{"compound": "N-covered Rh(111) at a coverage of 8.0 N atoms/nm², starting from the clean surface", "system": "removal of one surface atom as Rh(g), simulation cell with a 0.75 nm² cross-section parallel to the surface", "method": "r2SCAN+rVV10", "remark": "not checked against measurements; an upper bound; r2SCAN+rVV10's magnetism here may be an artefact", "ΔE_removal at the most favorable site found, with any ligands drawn from the surface [eV]": 6.91}
{"compound": "Ge(100)-(2×1), with one Cl on each dimer atom, after replacing 4.7 Cl per nm² by F", "system": "removal of one surface atom as GeF4(g), 1.28 nm² cell", "method": "rev-vdW-DF2//r2SCAN+rVV10", "remark": "not checked against measurements; an upper bound", "ΔE_removal at the most favorable site found, with any ligands drawn from the surface [eV]": 2.69}
{"compound": "4H-SiC(000-1) (top C atoms each bonded to one H) after replacing 12.2 H/nm² with Br", "system": "removal of one surface atom as CBr4(g), simulation cell with a 0.98 nm² cross-section parallel to the surface", "method": "HSE06//r2SCAN+rVV10", "remark": "not checked against measurements; a rebuilt layer, which a real surface needn't reach; an upper bound; on the hexagonally stacked one of this polytype's two terraces", "ΔE_removal at the most favorable site found, with any ligands drawn from the surface [eV]": 3.28}
{"compound": "rearranged form of bare C54-TiSi2(001), after adsorbing 11.5 S per nm²", "system": "removal of one surface atom as SiS(g), simulation cell with a 1.57 nm² cross-section parallel to the surface", "method": "r2SCAN+rVV10", "remark": "not checked against measurements; a rebuilt layer, which a real surface needn't reach; an upper bound", "ΔE_removal at the most favorable site found, with any ligands drawn from the surface [eV]": 3.16}
{"compound": "fluorine-terminated rutile GeO2(110) slab (5.6 on-top and 5.6 bridge-site F per nm²) that has adsorbed 1.9 HF per nm²", "system": "removal of one surface atom as H2O(g), simulation cell with a 1.07 nm² cross-section parallel to the surface", "method": "rev-vdW-DF2//r2SCAN+rVV10", "remark": "not checked against measurements; an upper bound; sensitive to the slab's thickness", "ΔE_removal at the most favorable site found, with any ligands drawn from the surface [eV]": 2.42}
{"compound": "Cl/GaN(10-10) with 4.1 Cl atoms nm⁻² adsorbed on the originally clean surface", "system": "removal of one surface atom as GaCl3(g), simulation cell with a 0.99 nm² cross-section parallel to the surface", "method": "r2SCAN+rVV10", "remark": "not checked against measurements; an upper bound", "ΔE_removal at the most favorable site found, with any ligands drawn from the surface [eV]": 5.90}
{"compound": "pristine p(2×2)-reconstructed Si0.5Ge0.5(100) slab with tilted dimers after Cl adsorption at 9.8 per nm²", "system": "removal of one surface atom as SiCl4(g), simulation cell with a 1.23 nm² cross-section parallel to the surface", "method": "r2SCAN+rVV10", "remark": "not checked against measurements; a rebuilt layer, which a real surface needn't reach; an upper bound; one random arrangement of the alloy", "ΔE_removal at the most favorable site found, with any ligands drawn from the surface [eV]": 1.33}
{"compound": "wurtzite ZnO(10-10) with 4.5 H/nm² adsorbed on the bare surface", "system": "removal of one surface atom as H2O(g), simulation cell with a 1.34 nm² cross-section parallel to the surface", "method": "rev-vdW-DF2//r2SCAN+rVV10", "remark": "not checked against measurements; an upper bound", "ΔE_removal at the most favorable site found, with any ligands drawn from the surface [eV]": 0.90}
{"compound": "F/ZrN(100) with 7.2 F atoms nm⁻² adsorbed on the originally clean surface", "system": "removal of one surface atom as ZrF4(g), simulation cell with a 0.84 nm² cross-section parallel to the surface", "method": "RPBE//r2SCAN+rVV10", "remark": "not checked against measurements; an upper bound", "ΔE_removal at the most favorable site found, with any ligands drawn from the surface [eV]": 2.47}
{"compound": "diamond(100)-(2×1), with one H on each dimer atom, after replacing 4.0 H per nm² by Br", "system": "removal of one surface atom as CBr(g), 1.01 nm² cell", "method": "RPBE//r2SCAN+rVV10", "remark": "not checked against measurements; an upper bound", "ΔE_removal at the most favorable site found, with any ligands drawn from the surface [eV]": 8.12}
{"compound": "SrO-terminated tetragonal SrTiO3(001), hydroxylated and reconstructed, with bridging OH (two Sr each) and lattice OH, and F in place of 1.7 OH per nm²", "system": "removal of one surface atom as SrF2(g), simulation cell with a 1.21 nm² cross-section parallel to the surface", "method": "RPBE//r2SCAN+rVV10", "remark": "not checked against measurements; an upper bound", "ΔE_removal at the most favorable site found, with any ligands drawn from the surface [eV]": 3.11}
{"compound": "surface formed by adsorbing HCl on bare MgO(100) at an areal density of 8.5 nm⁻²", "system": "removal of one surface atom as H2O(g), simulation cell with a 1.41 nm² cross-section parallel to the surface", "method": "r2SCAN+rVV10", "remark": "not checked against measurements; a rebuilt layer, which a real surface needn't reach; an upper bound", "ΔE_removal at the most favorable site found, with any ligands drawn from the surface [eV]": 2.85}
{"compound": "α-quartz SiO2(0001) with 9.7 geminal silanols per nm², after replacing 9.7 OH per nm² by Cl", "system": "removal of one surface atom as SiCl4(g), simulation cell with a 1.44 nm² cross-section parallel to the surface", "method": "HSE06//r2SCAN+rVV10", "remark": "not checked against measurements; a rebuilt layer, which a real surface needn't reach; an upper bound", "ΔE_removal at the most favorable site found, with any ligands drawn from the surface [eV]": 0.66}